Q: What does r²SCAN+rVV10 give for BaNpS₃ (Pnma)?
A: The barium 5p occupation number per atom is 6.0, the occupied Ba 5p band centre relative to the VBM is -12.48 eV, the neptunium 6d occupation number per atom is 2.4, the neptunium 5f occupation number per atom is 3.9, the occupied Np 5f band centre relative to the VBM is -0.93 eV and the sulfur 3p occupation number per atom is 4.7.

Q: What does r²SCAN give for Ru2TiSi (Fm-3m)?
A: The ruthenium 4d occupation number per atom is 7.5, the occupied Ru 4d band centre relative to the VBM is -3.35 eV, the titanium 3d occupation number per atom is 2.8, the occupied Ti 3d band centre relative to the VBM is -3.26 eV, the silicon 3p occupation number per atom is 2.8 and the occupied Si 3p band centre relative to the VBM is -5.00 eV.

Q: What does r²SCAN give for SrCa₃Au₂ (C2/m)?
A: The gold 5d occupation number per atom is 9.9 and the EF-referenced center of mass of the occupied Au 5d partial DOS is -4.74 eV.

Q: What does r²SCAN give for La₃Al₂Si₂ (C2/m)?
A: The lanthanum 5d occupation number per atom is 2.2, the EF-referenced center of mass of the occupied La 5d partial DOS is -1.99 eV, the lanthanum 4f occupation number per atom is 0.1, the EF-referenced center of mass of the occupied La 4f partial DOS is -1.54 eV, the aluminum 3p occupation number per atom is 2.1 and the EF-referenced center of mass of the occupied Al 3p partial DOS is -2.43 eV.

Task: estimate the r²SCAN+rVV10 result for Tl2ZrBr5F (I4mm).
Answer: thallium 6s occupation number per atom 2.0, occupied Tl 6s band centre relative to the VBM -3.66 eV, thallium 6p occupation number per atom 0.5, occupied Tl 6p band centre relative to the VBM -2.17 eV, zirconium 4d occupation number per atom 2.0 and occupied Zr 4d band centre relative to the VBM -3.04 eV

Task: estimate the r²SCAN result for La2YGa (Cmcm).
Answer: gallium 4s occupation number per atom 1.2, EF-referenced center of mass of the occupied Ga 4s partial DOS -5.86 eV, gallium 4p occupation number per atom 2.2 and EF-referenced center of mass of the occupied Ga 4p partial DOS -1.27 eV

Q: What does r²SCAN give for La₂NiIn (P4/mmm)?
A: The lanthanum 5d occupation number per atom is 2.3, the EF-referenced center of mass of the occupied La 5d partial DOS is -1.94 eV, the lanthanum 4f occupation number per atom is 0.2, the EF-referenced center of mass of the occupied La 4f partial DOS is -1.31 eV, the nickel 3d occupation number per atom is 8.9 and the EF-referenced center of mass of the occupied Ni 3d partial DOS is -1.71 eV.

Task: estimate the r²SCAN+U result for cubic potassium hexafluoromanganate(IV).
Answer: potassium 3p occupation number per atom 6.0, occupied K 3p band centre relative to the VBM -9.32 eV, manganese 3d occupation number per atom 4.6, occupied Mn 3d band centre relative to the VBM -3.05 eV, fluorine 2p occupation number per atom 5.6 and occupied F 2p band centre relative to the VBM -1.59 eV

Task: estimate the r²SCAN result for La₅Si₃ (P6₃/mcm).
Answer: lanthanum 5d occupation number per atom 2.1, EF-referenced center of mass of the occupied La 5d partial DOS -1.67 eV, lanthanum 4f occupation number per atom 0.1, EF-referenced center of mass of the occupied La 4f partial DOS -1.18 eV, silicon 3p occupation number per atom 3.0 and EF-referenced center of mass of the occupied Si 3p partial DOS -1.59 eV

Q: What does r²SCAN give for Mg₂GaSi (Amm2)?
A: The gallium 4s occupation number per atom is 1.4, the EF-referenced center of mass of the occupied Ga 4s partial DOS is -6.96 eV, the gallium 4p occupation number per atom is 3.1, the EF-referenced center of mass of the occupied Ga 4p partial DOS is -3.43 eV, the silicon 3p occupation number per atom is 3.7 and the EF-referenced center of mass of the occupied Si 3p partial DOS is -3.30 eV.

Task: estimate the r²SCAN+rVV10 result for RbZnNpTe₃ (Cmcm).
Answer: rubidium 4p occupation number per atom 6.0, occupied Rb 4p band centre relative to the VBM -11.93 eV, zinc 3d occupation number per atom 10, occupied Zn 3d band centre relative to the VBM -7.73 eV, neptunium 6d occupation number per atom 2.1 and neptunium 5f occupation number per atom 4.2

Task: estimate the r²SCAN result for ZrSn(BO₃)₂ (R3̄).
Answer: boron 2p occupation number per atom 1.0, occupied B 2p band centre relative to the VBM -5.50 eV, oxygen 2p occupation number per atom 4.9 and occupied O 2p band centre relative to the VBM -3.84 eV

Q: What does r²SCAN give for TaRuAs (P-6m2)?
A: The arsenic 4p occupation number per atom is 3.4 and the EF-referenced center of mass of the occupied As 4p partial DOS is -5.32 eV.

Task: estimate the r²SCAN result for Hf₄MnIn (C2/c).
Answer: hafnium 5d occupation number per atom 3.0, EF-referenced center of mass of the occupied Hf 5d partial DOS -1.68 eV, manganese 3d occupation number per atom 5.8, EF-referenced center of mass of the occupied Mn 3d partial DOS -2.25 eV, indium 5s occupation number per atom 1.1 and EF-referenced center of mass of the occupied In 5s partial DOS -6.16 eV

Task: estimate the r²SCAN result for Na₂Ba₃(CN₂)₄ (P2₁/c).
Answer: barium 5p occupation number per atom 5.9, occupied Ba 5p band centre relative to the VBM -11.80 eV, carbon 2p occupation number per atom 2.0, occupied C 2p band centre relative to the VBM -4.75 eV, nitrogen 2p occupation number per atom 4.1 and occupied N 2p band centre relative to the VBM -2.92 eV

Task: estimate the r²SCAN result for Ba2ZnIn (P4/mmm).
Answer: indium 5p occupation number per atom 3.1 and EF-referenced center of mass of the occupied In 5p partial DOS -0.91 eV